Compound	Theory	Remark	Ir interstitial(cy) migration barrier along [001] [eV]
Ir diffusion along the Σ5 (310)[001] symmetric tilt grain boundary in fcc Rh	RPBE	the same calculation in r2SCAN missed its lab check	0.35